Calculated properties

Crystal, Space group, Case, Theory, Remark, Result
an O vacancy near the interface of orthorhombic Hf0.5Zr0.5O2(100) on amorphous Al2O3, -, "0.1 Å into the amorphous Al2O3 from interface 2, at a site bonded to 2 Al + 1 Hf + 1 Zr", TASK, one site in one model; a lower structure may be missing; the same calculation in HSE06 missed its lab check, (+2/0) charge transition level above the VBM of orthorhombic Hf0.5Zr0.5O2 3.98 eV
rutile GeO2, P42/mnm, "Au on Ge's site, charge -1, spin 1, about D2h symmetry, nucleus: Au with 6 O at 2.07 to 2.08 Å, part of the defect and with the most spin", DFT-HSE06, "transition-metal guests' couplings missed their lab check; the orbital term is left out, and may be large", "smallest-magnitude principal value of the ¹⁹⁷Au hyperfine tensor -138 MHz; principal component of the ¹⁹⁷Au HFC tensor with the middle absolute value -140 MHz; A(¹⁹⁷Au) principal value (largest in magnitude) -146 MHz; ¹⁹⁷Au isotropic hyperfine constant, core-polarization contribution -96.5 MHz"
polar Pca2₁ phase of ZrO2 with 12.5 cat.% Ga and compensating vacancies on 3.12% of O sites, -, "Zr28Ga4O62 SQS (one configuration), (111) film, in-plane strain 0% biaxial, single domain, long axis labelled 1, polarization axis labelled 3 with its sense taken from the fluorite parent", DFT-r2SCAN, not checked against measurements; the polar phase is strongly distorted, C44 63 GPa; C55 47 GPa; C66 66 GPa
Se1 Zn1, -, "substitutional iron impurity at the zinc site, charge-state-specific ground-state geometry", DFT-r2SCAN, not checked against measurements, "V_rel (q = 0) 0.7 Å3; strain derivative of the formation energy in charge state 0 under tensile biaxial strain in the (001) plane -2 meV/%; slope of defect formation energy vs. axial tensile strain, uniaxial stress in the [110] direction, q = 0 -1 meV/%"
gaseous [LiI]2, -, name: lithium iodide dimer, binary-encounter-Bethe (BEB) theory on Hartree-Fock orbitals with an ωB97M-V threshold, this method missed its lab check, maximum of the total ionization cross section σ_ion(E) for electron collisions 14.7 Å²
(0001)-oriented β-Si3N4 with 6.0 NH2 and 6.0 NH surface species per nm², -, "band of the symmetric N-H stretch of NH2 bonded to Hf (one mode per cell) at the reacting site before the step N-Hf(NH2)(NMe2)2* + NH3 → N-Hf(NH2)2(NMe2)* + HNMe2 (earlier: Hf(NMe2)4 binds at N-H and loses NMe2 as HNMe2, then NH3 replaces the grafted group's NMe2 with NH2, releasing HNMe2), A_cell = 1.5 nm²", DFT-PBEsol, such values missed their lab check in r2SCAN+rVV10, wave number (harmonic) 3393 cm-1
cleavage of the Si–Si bond in the Si cluster model SiH(SiH3)F-SiH3 by aqueous NH2O⁻, -, "3 additional explicit water molecules, 1 M etchant, associative mechanism", r2SCAN-D4/SMD//B3LYP-D4, "this method missed its lab check; no saddle was found, so a constrained structure stands in for it", Gibbs free energy of the first transition state (Si-O bond formation) relative to the separated reactants at 25 °C 28.1 kJ mol⁻¹; free energy of the Si–Si cleavage transition state TS2 at 25 °C relative to the reactants at infinite separation 21.0 kJ mol⁻¹
Ga2O3 in the amorphous state, -, "Ga atom (bonded to 4 O; 3.86 Å from the defect) at interstitial H (charge -1; as H on metal; nearest metals Ga at 1.5 Å, Ga at 2.6 Å, Ga at 3.4 Å, Ga at 3.4 Å and Ga at 3.5 Å)", LAK on r2SCAN geometries, such values missed their lab check; a learned potential made the glass; usually not the lowest form at this charge, ⁷¹Ga C_Q 25.9 MHz
clean Pt(111), -, "Si atom (in SiH; bonded to H, and to 3 Pt of the surface) of reacted SiH4 (split into SiH (on Pt) and 3 × H (on Pt)), surface coverage 0.94 nm⁻²", r2SCAN+rVV10, other products may be lower, d_Si-H 1.48 Å; shortest Si–Pt bond length to the surface 2.27 Å; max. Si-Pt bond length (adsorbate-substrate) 2.28 Å; height above the topmost non-hydrogen atom of the adsorbate-free surface 1.7 Å
Al1 N1, -, "substitutional beryllium impurity at the aluminum site, charge 0, spin 1/2, about C3v symmetry, nucleus: Al with 4 N at 1.89 to 1.91 Å, 4.97 Å from the atom with the most spin, mean of 3 alike", DFT-HSE06, the isotropic part lacks core polarization, ²⁷Al isotropic hyperfine coupling constant 1.69 MHz; axial part b of the aluminum-27 hyperfine interaction (A∥ = A_iso + 2b) 0.74 MHz
V_Ga near the Al2O3/In0.5Ga0.5As(110) interface, -, "1.0 Å into the In0.5Ga0.5As from interface 1, the upper (110) face of In0.5Ga0.5As against Al2O3, site bonded to 3 As + 1 O", DFT-r2SCAN, one site in one model; the defect moves or rebonds away from this site; includes a wider rearrangement of the stack; not converged with the cell's size; the same calculation in HSE06 missed its lab check, effective correlation energy U for defect charge q = +2 -0.23 eV; effective correlation energy U for defect charge q = +1 0.92 eV; effective correlation energy U for defect charge q = 0 -0.61 eV
"hydroxylated MgO(111), with 13.1 bridging OH per nm²", -, "reaction O-H* + Ti(NMe2)4 → O-Ti(NMe2)3* + HNMe2 (first ligand exchange), lateral cell size 0.91 nm²", HSE06-D3(BJ)//r2SCAN+rVV10, crowded by its periodic images, theoretical electronic gap of the thin slab model with its surface states in the TS structure 2.94 eV
anatase TiO2, I41/amd, "Co on Ti's site, net spin 3 μB at charge +2 and 2 μB at charge +1, in a metastable form at charge +2", r2SCAN + one-dimensional multiphonon theory with HSE06 coupling, "the same atoms are lower as another defect; from an extrapolated curve; other routes probably dominate; such values missed their lab check badly, and real capture can be far faster", "direct non-radiative multiphonon capture cross-section for electrons at 300 K, defect initially in charge state +2 6.7e-24 cm²"
N5 Ta4, I4/m, potassium interstitial, DFT-r2SCAN, not checked against measurements, solution energy of K relative to bulk K 4.19 eV
SrF2 surface with (111) orientation, -, "reaction Sr* + 2 F* + SiI4(g) → Sr vacancy + SrFI(g) + SiFI3(g) at a top Sr atom (originally bonded to 7 F), A = 1.29 nm² per surface cell", r2SCAN+rVV10, this method missed its lab check on which materials etch, total reaction energy per atom removed 5.75 eV
monoclinic HfO2, -, "substitutional nitrogen impurity at the oxygen site paired with a substitutional nitrogen impurity at the oxygen site, on O bonded to 4 Hf at 2.20 Å on average and O bonded to 4 Hf at 2.20 Å on average, magnetization 1 μB per cell at charge -1 and 0 μB per cell at charge -2, not the lowest-energy form at charge -2", DD-r2SCAN + one-dimensional multiphonon theory with HSE06 coupling, "one charge is never the lowest (negative U); the pair isn't bound at some charges; the host also self-traps holes; from an extrapolated curve; other routes probably dominate; depends on where the coupling is taken; such values missed their lab check badly, and real capture can be far faster", "direct non-radiative multiphonon capture cross-section for holes at 300 K, defect initially in charge state -2 3e-22 cm²"
Al at the coincidence interface of Cu(111) with O-terminated α-Al2O3(0001), -, "substituting on the most open Cu site, one solute atom per 0.72 nm², matched at 13:4 surface cells, rotated by 13.9°, Al2O3 strained by -4.2% and -4.2%", DFT-r2SCAN, "not checked against measurements; an idealized interface, with no sites tried inside the Al2O3; a lower, rearranged form isn't counted; it has slipped into the other material's first layer; the host has moments that may be an artifact", energy change on moving the solute from a substitutional site in bulk Cu to the segregation site -0.04 eV
Al1 Zr1, Cmcm, oxygen interstitial paired with a zirconium vacancy defect, DFT-r2SCAN, "not checked against measurements; a lower pair with a displaced host atom isn't counted; only metastable, as the same atoms are lower as a pair", "formation energy above that of the most favorable O site, at the Zr-rich extreme where the formation energy of a native defect falls to zero 3.63 eV; formation energy above that of the most favorable O site, at the Al-rich extreme where the formation energy of a native defect falls to zero 2.30 eV; formation energy above that of the most favorable O site, for chemical potentials at the middle of their allowed range 2.96 eV"
transition state for diffusion of H into the Si/Ti-terminated C54-TiSi2(131) surface, -, "axes a < b < c, the most weakly bound atom of an adsorbed layer of 9.5 H atoms/nm² (7 per cell), with the others left on the surface, between its most stable site up to 2.15 Å deep and that 2.15 to 4.3 Å deep", rev-vdW-DF2, -, "largest H-induced displacement of a host atom (all H atoms in the cell combined) 0.28 Å; lattice distortion energy of the host per cell, induced by all H atoms together 0.91 eV"
"In-Ga-Zn oxide (amorphous, 2:1:3 metal atomic ratio)", -, "O atom (bonded to 2 In, 1 Ga and 1 Zn; 2.81 Å from the defect) at an O vacancy with one H 3.6 Å away (charge -1; as H on metal; the missing O was bonded to 1 In, 2 Ga and 1 Zn; the metals nearest to the vacant site are Ga at 1.3 Å, In at 1.7 Å, Zn at 2.7 Å, Ga at 3.1 Å and Zn at 3.3 Å)", LAK on r2SCAN geometries, "such values missed their lab check; a learned potential made the glass; metals trap two of the electrons, and in HSE06 such forms are almost never as stable as charge +1", nuclear quadrupole coupling constant C_Q of ¹⁷O 2.40 MHz
an antiparallel bilayer of H-WTe2 on HfS2 midway between AbC AcA and AbC BaB stacking, -, "sites lettered from the bottom, anions in capitals, strained to a common lattice", HSE06-D3(BJ) on r2SCAN+rVV10 geometries, "not checked against measurements; rough, as the gap is nearly or fully closed", "out-of-plane potential difference (top minus bottom, in vacuum) 35.1 mV"
"hydroxylated α-cristobalite SiO2(101) (single silanols, 4.9 OH/nm²)", -, "band of the Ge-O stretch of OH bonded to Ge (one mode per cell) at the reacting site before the step Ge-O-H* + Hf(NMe2)4 → Ge-O-Hf(NMe2)3* + HNMe2 (earlier: GeCl4 binds at O-H and loses Cl as HCl, then H2O replaces the grafted group's Cl with OH, releasing HCl (three times)), A_cell = 1.6 nm²", DFT-PBEsol, -, average length of the stretching bonds 1.764 Å
the reaction Ir(CH2CHCHCH2)(Cp)* → Ir(CH2CHCHCH2)* + (Cp)* on Ir(211) precovered with 7.7 NH per nm², -, 1.82 nm² cell, harmonic transition-state theory on r2SCAN+rVV10//rev-vdW-DF2, "the same calculation in rev-vdW-DF2 missed its lab check on clean surfaces' barriers; any barrier to entering the layer is left out; may be too fast, as any rise to the separated fragments isn't counted", "log10 of the reactive sticking probability at 300 °C, assuming no blocking by the layer 0.0"
Aurivillius-phase SrBi2Ta2O9, Cmc21, "substitutional nitrogen impurity at the oxygen site, Wyckoff 8b site, 1-fold coordinated by Ta, mean neighbour distance 1.89 Å", DFT-HSE06, an unsure finite-size correction; the host's gap is unsure; not checked against measurements, trap level Et − Ev (5+/-) 2.00 eV; trap depth Ec − Et (5+/-) 1.75 eV